| Formula | Case | Functional | Shortest O-Al bond length between adsorbate and surface [Å] |
|---|---|---|---|
| hexafluoroacetylacetone (enol) adsorbed on bare NiAl(110) | not dissociated, surface concentration 1.08E14 cm-2 | rev-vdW-DF2 | 1.87 |